First-principles data

DFT-PBE predicts that K2SbAs2 (C2/m, No. 12) has a formation energy from the elements of -0.32 eV/atom.
DFT (r2SCAN) gives SeO2 (Ama2) a max. k_t² of 37.0 %, a maximum longitudinal piezoelectric strain coefficient of 72.5 pC/N, a piezoelectric coefficient e_33 along the direction of its maximum of 1.03 C m⁻², a largest transverse piezoelectric stress coefficient e31,f of a film clamped in plane of 0.81 C m⁻², a g_33,max of 791.3 mV m/N and a highest thin-film figure of merit for energy harvesting (e31,f²/ε) of 4.2 GPa.
DFT-PBE predicts that In3Na (Pm-3m, No. 221) has a V/N of 26.5 Å3/atom.
r2SCAN+rVV10, calibrated gives SnEu2Cl6 (P-62m, No. 189) an IS (119Sn) of 4.42 mm/s.
r2SCAN+rVV10 gives CaYTe2 (R-3m) a crystallographic density D_x of 5.30 g/cm3, an E_coh per atom of 4.62 eV/atom and an electronic DOS g(E_F) of 0.416 per eV per atom.
DFT (r2SCAN) gives Zn4KP3 (R-3m, No. 166) a hole effective mass in the heaviest direction of 3.00 mₑ, a vertical energy spacing from the valence band edge to the next band below of 0.00 eV, a smallest splitting between the lowest and next conduction bands near the conduction band minimum of 0.78 eV, a minimum energy spacing between the highest and second-highest valence bands near the band edge of 0.00 eV and a mean effective mass m* of the heavier charge carrier of 0.51 mₑ.
r2SCANh predicts that NaAgI2O6 (R3, No. 146) has a V/N of 15.9 Å3/atom.
r2SCAN+rVV10 gives Pt2RhSr3 (P63/mcm, No. 193) a formation energy from the elements of -0.61 eV/atom.
r2SCAN+rVV10 predicts that AlRbSiTe4 (P4/nbm, No. 125) has a magnetic moment per atom of 0.00 μB/atom.
DFT (r2SCAN) gives ordered inverse spinel TiMg2O4 a static dielectric constant of 14.9. Measurements on TiMg2O4 (Fd-3m) find a static permittivity of 14 (ceramic).
PBEsol, Reuss's bound at 300 K predicts that SmBN2 (R-3m, No. 166) has a Reuss lower bound on the bulk modulus at room temperature from GGA-PBEsol of 118 GPa.
DFT (r2SCAN) gives Be3Pt2Mg3 (R-3m, No. 166) a magnetic moment per atom of 0.00 μB/atom.
DFT (r2SCAN) predicts that La2C2Cl (C2/c, No. 15) has a spin polarization P of the electric current (P < 0 for minority spin) of 0.0 %, a ħω_p (minimum over directions) of 0.48 eV, an ω_p (maximum over directions) of 4.38 eV, a ρ × λ of 39.6 10⁻¹⁶ Ω m², a resistivity × electron MFP, best axis of 18.5 10⁻¹⁶ Ω m² and a product of bulk resistivity and mean free path along the least favourable axis of 945.8 10⁻¹⁶ Ω m².
Boltzmann equation in r2SCAN gives Au2CdO4 (I41/a, No. 88) (temperature: 300) a κ_l,avg at room temperature (r²SCAN) of 6.98 W/m·K.
DD-r2SCANH with spin-orbit coupling gives NaSbIF3 (P-1) a calculated E_g of 4.31 eV.
r2SCAN+rVV10 gives Tl2SiSe3 (P-1, No. 2) (remark: without LO-TO splitting) a top zone-centre optical mode of 456 cm^-1.
r2SCAN+rVV10 gives AuCs2SbCl6 (Fm-3m, No. 225) an electron effective mass for density of states calculations of 0.70 mₑ, a minimum directional electron effective mass of 0.28 mₑ, an electron effective mass in the heaviest direction of 0.28 mₑ, a vertical energy gap from the conduction band edge to the next band up of 2.98 eV, a DOS effective mass m_d* for holes of 0.93 mₑ and a hole effective mass in the lightest direction of 0.31 mₑ.
DFT (r2SCAN) gives V2NbTlO8 (Pc, No. 7) a V/N of 16.2 Å3/atom.
r2SCAN+rVV10 gives KIBr2 (P4/mmm, No. 123) a calculated Kane energy at the minimum direct band gap of 0.00 eV.
r2SCAN+rVV10 gives In2Li2SiSe4 (Ibam, No. 72) a magnetic moment per atom of 0.00 μB/atom.
hybrid DFT (HSE06) gives MgCd2TeO6 (P21/c) a calculated E_g of 3.35 eV.
DFT (r2SCAN) gives Th2C (Fd-3m, No. 227) an imaginary part of the interband dielectric function averaged over 800–2500 nm of 40.9, a spectrally averaged (700–1350 nm) volume-normalised absorption of a small nanosphere in water of 5.1 μm² per μm³ and a spectrally averaged (400–700 nm) volume-normalised absorption of a small nanosphere in water of 18.5 μm² per μm³.
anisotropic Eliashberg theory in r2SCAN predicts that Ti4GaAlN2 (P-6m2) has a Tc within anisotropic Migdal-Eliashberg theory at the r2SCAN level of 0.0 K.
r2SCAN+rVV10 gives CaNaF3 (Cmcm, No. 63) (spin polarization neglected) a V/N of 13.6 Å3/atom.